First-principles data

| Compound | Space group | Case | Functional | Remark | Result |
|---|---|---|---|---|---|
| HfZrO4 | R-3m | - | PBEsol | - | softest optical mode frequency at q = 0 (negative if unstable) 107.0 cm^-1 |
| ordered MoSe0.5Te1.5 | P3m1 | - | r²SCAN+rVV10 | - | softest optical mode frequency at q = 0 (negative if unstable) 24.00 cm^-1 |
| Ba3LaBi2 | Immm | - | MACE-MPA-0 (machine-learned potential) | - | softest optical mode frequency at q = 0 (negative if unstable) 36.32 cm^-1 |
| ThRh3 | Pm-3m | - | SevenNet-0 (machine-learned potential) | - | softest optical mode frequency at q = 0 (negative if unstable) 85.46 cm^-1 |
| LiIrZn2 | Fm-3m | - | r2SCAN | - | softest optical mode frequency at q = 0 (negative if unstable) 160.9 cm^-1 |
| SnSi9 | I-4 | on the lattice of GeSi9 | r2SCAN | - | softest optical mode frequency at q = 0 (negative if unstable) 130.1 cm^-1 |
| Y2ScGaN4 | R-3m | lattice parameters set to Y2ScInN4 values | MACE-MPA-0 (machine-learned potential) | - | softest optical mode frequency at q = 0 (negative if unstable) -29.55 cm^-1 |
| BaTiO3 | Amm2 | -1.2% biaxial strain in the (100) plane | revPBE | - | softest optical mode frequency at q = 0 (negative if unstable) -134.9 cm^-1 |
| InGa3N3As | Amm2 | - | MACE-MPA-0 (machine-learned potential) | - | softest optical mode frequency at q = 0 (negative if unstable) 74.64 cm^-1 |
| L10 PtPd | - | biaxially strained by -1% in the (001) plane | rVV10 | - | softest optical mode frequency at q = 0 (negative if unstable) 132.2 cm^-1 |
| Cu2InGaO4 | P-3m1 | +2.4% biaxial strain in the (0001) plane | PBE | - | softest optical mode frequency at q = 0 (negative if unstable) 42.67 cm^-1 |
| chalcopyrite magnesium silicon nitride | - | - | PBE | - | softest optical mode frequency at q = 0 (negative if unstable) 290.6 cm^-1; direction-averaged optical dielectric constant 4.451; static refractive index n(0) averaged over directions 2.110; birefringence Δn (n_e − n_o) 0.073 |
| Hf3CrN4 | Pm-3m | - | MACE-MPA-0 (machine-learned potential) | - | softest optical mode frequency at q = 0 (negative if unstable) 102.4 cm^-1 |
| LaGdB8C4 | I4/mmm | - | PET-OMat-S (machine-learned potential) | - | softest optical mode frequency at q = 0 (negative if unstable) -111.9 cm^-1 |
| CaMg2Bi2 | P-3m1 | +1% biaxial strain in the (0001) plane, other dimensions held | r2SCAN | - | softest optical mode frequency at q = 0 (negative if unstable) 57.32 cm^-1 |
| cubic tungsten trioxide | - | - | r2SCAN | - | softest optical mode frequency at q = 0 (negative if unstable) -273.2 cm^-1 |
| NbCoB | P-62m | - | PET-OMat-S (machine-learned potential) | - | softest optical mode frequency at q = 0 (negative if unstable) 168.3 cm^-1 |
| YSc2Ga2N5 | Imm2 | - | PET-MAD-S 1.6+D3(BJ) (machine-learned potential) | - | softest optical mode frequency at q = 0 (negative if unstable) -122.9 cm^-1 |
| Sc2InAl2N5 | Immm | - | SevenNet-l3i5 (machine-learned potential) | - | softest optical mode frequency at q = 0 (negative if unstable) -174.1 cm^-1 |
| ErNbO2 | R-3m | - | MACE-MPA-0 (machine-learned potential) | - | softest optical mode frequency at q = 0 (negative if unstable) 93.41 cm^-1 |
| Mn2Co3Pt3 | Pmm2 | - | PET-OMat-S (machine-learned potential) | - | softest optical mode frequency at q = 0 (negative if unstable) 92.88 cm^-1 |
| Be12Ni | I4/mmm | - | PBE | - | softest optical mode frequency at q = 0 (negative if unstable) 110.5 cm^-1 |
| rhombohedral bismuth | R-3m | - | BLYP | doubtful: it relaxed to a cell whose proportions differ from the given one's by over 8% | softest optical mode frequency at q = 0 (negative if unstable) 90.31 cm^-1 |
| β-molybdenum disilicide | - | +0.8% strain applied along the [1-100] axis | PBEsol | - | softest optical mode frequency at q = 0 (negative if unstable) 192.8 cm^-1 |